When SnNb2O6 in C2/c (element: Sn) is calculated with r2SCAN, harmonic, the lowest Γ-point optical phonon frequency (r2SCAN, negative if imaginary) is 50 cm^-1, the r2SCAN frequency of the highest-lying Γ phonon before the LO-TO correction is 894 cm^-1, the lowest wavenumber of the cell-doubling phonons calculated with r2SCAN (negative if imaginary) is 48 cm^-1, the largest-magnitude imaginary frequency in the r2SCAN phonon spectrum (shown as negative, 0 if none) is 0 cm^-1, the phonon cutoff frequency from r2SCAN is 911 cm^-1 and the phonon DOS centroid (r2SCAN) is 346 cm^-1.
When Ga2AlAsSe3 in P1 (element: Se) is calculated with r2SCAN, harmonic, the lowest Γ-point optical phonon frequency (r2SCAN, negative if imaginary) is 87 cm^-1, the r2SCAN frequency of the highest-lying Γ phonon before the LO-TO correction is 373 cm^-1, the lowest wavenumber of the cell-doubling phonons calculated with r2SCAN (negative if imaginary) is 49 cm^-1, the largest-magnitude imaginary frequency in the r2SCAN phonon spectrum (shown as negative, 0 if none) is 0 cm^-1, the phonon cutoff frequency from r2SCAN is 389 cm^-1 and the phonon DOS centroid (r2SCAN) is 179 cm^-1.
When LaHBr2 in P6_3/mmc is calculated with r2SCAN+rVV10, harmonic, the lowest Γ-point optical phonon frequency (r2SCAN, negative if imaginary) is 19 cm^-1, the r2SCAN frequency of the highest-lying Γ phonon before the LO-TO correction is 1019 cm^-1, the lowest wavenumber of the cell-doubling phonons calculated with r2SCAN (negative if imaginary) is 13 cm^-1, the largest-magnitude imaginary frequency in the r2SCAN phonon spectrum (shown as negative, 0 if none) is 0 cm^-1, the phonon cutoff frequency from r2SCAN is 1124 cm^-1 and the phonon DOS centroid (r2SCAN) is 322 cm^-1.
When Mg3HgTe4 in P-43m is calculated with r2SCAN, harmonic, the lowest Γ-point optical phonon frequency (r2SCAN, negative if imaginary) is 33 cm^-1, the r2SCAN frequency of the highest-lying Γ phonon before the LO-TO correction is 266 cm^-1, the lowest wavenumber of the cell-doubling phonons calculated with r2SCAN (negative if imaginary) is 25 cm^-1, the largest-magnitude imaginary frequency in the r2SCAN phonon spectrum (shown as negative, 0 if none) is 0 cm^-1, the phonon cutoff frequency from r2SCAN is 281 cm^-1 and the phonon DOS centroid (r2SCAN) is 139 cm^-1.